Computed values

CuTi₂As₃ (P-4m2); r2SCAN meta-GGA; minimum copper–arsenic bond distance d_min 2.50 Å; minimum titanium–arsenic bond distance d_min 2.61 Å
NpCr₂Na₂S₆ (C2/m); r2SCAN meta-GGA; single-crystal elastic constant C11 110 GPa; single-crystal elastic constant C12 34.7 GPa; single-crystal elastic constant C13 16.8 GPa; single-crystal elastic constant C22 109 GPa; single-crystal elastic constant C23 23.4 GPa; single-crystal elastic constant C33 59.5 GPa
PtPdP (Pnma); r2SCAN meta-GGA; principal component of the electric field gradient at the phosphorus site -3.21 ×10²¹ V/m²; ηQ(P) 0.21
CrPdTeO₆ (P4₂nm); r2SCAN meta-GGA; 4d-projected electron count per Pd site in the occupied bands 8.1; occupied Pd 4d band center relative to the Fermi level -3.91 eV; 3d-projected electron count per Cr site in the occupied bands 4.0; occupied Cr 3d band center relative to the Fermi level -2.81 eV; 5s-projected electron count per Te site in the occupied bands 0.8; occupied Te 5s band center relative to the Fermi level -11.43 eV
La10MgTi7O30 (P3); r2SCAN meta-GGA; convex hull distance ΔE_hull 16 meV per atom; cohesive energy (E_coh) 6.93 eV atom⁻¹; theoretical density 6.23 g/cm^3
Rh₆Mg₅As (Immm); r2SCAN meta-GGA; principal component of the electric field gradient at the arsenic site -2.68 ×10²¹ V/m²; ηQ(As) 0.98; modulus of the arsenic nuclear quadrupole coupling e²Qq/h 20.1 MHz; highest ν_NQR(As) 11.6 MHz
MgGeBr₄ (C2/m); HSE06 hybrid DFT; computed bandgap energy 3.33 eV
C₁₀H₁₃BiCl₂O₂ (P-1); HSE06 hybrid DFT; computed direct gap Eg^dir 4.37 eV; computed band gap with SOC 3.91 eV; computed minimum vertical band gap in the presence of SOC 3.92 eV
Al₁₂Nb (Im-3); r2SCAN meta-GGA; interband ε2 at 0.5 eV 120; interband ε2 at 0.75 eV 88; interband ε2 at 1 eV 79; interband ε2 at 1.25 eV 70; interband ε2 at 1.5 eV 52; interband ε2 at 2 eV 39
Ir₄RhCr₃ (I4/mmm); r2SCAN meta-GGA; atomic volume 13.7 Å³ per atom
Tl₃Rb₂CsF₆ (C2/m); r2SCAN meta-GGA; convex hull distance ΔE_hull 34 meV per atom; cohesive energy (E_coh) 3.48 eV atom⁻¹; theoretical density 6.24 g/cm^3; formation energy E_f calculated with spin–orbit coupling (SOC) -2.296 eV atom⁻¹
IrRh₄Cr (Cmmm); r2SCAN meta-GGA; magnetization 0.14 T; spin polarization P at the Fermi energy 28 %
BaCa2Zn2Sn2 (R-3m); r2SCAN meta-GGA; avg. Bader charge (Ba) 1.28 e; avg. Bader charge (Ca) 1.26 e; avg. Bader charge (Zn) -0.52 e; avg. Bader charge (Sn) -1.37 e
AsSe₅ (Cm); r²SCAN+rVV10; average interband contribution to Im(ε) in the 800–2500 nm range 12
C₁₅H₉ClO (P2₁); HSE06 hybrid DFT; computed bandgap energy 2.46 eV
Ti4Ru5Ga (P4/mmm); r2SCAN meta-GGA; electronic density of states at the Fermi level N(EF) 0.21 per eV per atom